| Compound | Space group | Case | Functional | Remark | Calculated maximum bandgap in the neighbourhood of the Fermi energy [eV] | Calculated HOMO-LUMO gap [eV] | experiment |
|---|---|---|---|---|---|---|---|
| orthorhombic BaLa2O4 | #63 | - | r²SCAN+D3(BJ) | - | 3.030 | 3.030 | - |
| B3 BeS | - | Sb_Be, on 1 of 16 sublattice sites | PBEsol+D3 | doubtful: the moment doesn't fit the electron count, so bands are partly filled on this k-mesh | 1.191 | 0.000 | undoped BeS (F-43m): band gap 5.5 eV |